DFT results

As substituting for Si at the Σ3 (112)[1-10] symmetric tilt grain boundary in diamond-cubic Si, most stable site, charge 0, one solute atom per 1.45 nm²; r2SCAN (remark: a carrier is delocalized, so it depends on the cell's size); shortest As-Si distance from the solute: 2.36 Å; Bader charge of the As solute: -1.29 e; Hirshfeld magnetic moment of the As solute: 0.01 μB; Voronoi volume of the As solute: 20.0 Å³